## CdI2-type SnSe2, iron substitutional on tin (Fe_Sn), (0001)-oriented, in-plane biaxial strain of -1%, 1 of 9 sites doped
rev-vdW-DF2 results
remark: doubtful: the moment doesn't fit the electron count, so bands are partly filled on this k-mesh
total spin moment per cell: 1 Bohr magnetons
largest local spin magnetic moment μ_spin: 0.985 Bohr magnetons